DFT results

crystal, space group, functional, lowest optical phonon at Γ (negative if imaginary) by r2SCAN [cm⁻¹], highest phonon at Γ without the LO shift by r2SCAN [cm⁻¹], lowest phonon among the waves that double the cell (negative if imaginary) by r2SCAN [cm⁻¹], "most imaginary phonon (negative, or 0 if there is none) by r2SCAN [cm⁻¹]", top of the phonon spectrum by r2SCAN [cm⁻¹], mean phonon frequency by r2SCAN [cm⁻¹]
PtK2As2, Cmcm, "r2SCAN, harmonic", 25, 290, 23, 0, 291, 117